{"compound": "tetragonal (P42/nmc) ZrO2 with Ba on 6.25% of the cation sites and Nb on 12.5% of the cation sites", "system": "stress-free, one quasi-random Zr26Nb4Ba2O64 cell", "method": "r²SCAN+rVV10", "remark": "the tetragonal cell is distorted, and is tetragonal only on average", "CN_eff(Nb)": 5.2, "mean bond length at Nb sites [Å]": 1.963, "CN_eff(Zr)": 6.3, "mean bond length at Zr sites [Å]": 2.141, "CN_eff(Ba)": 7.8, "mean bond length at Ba sites [Å]": 2.554}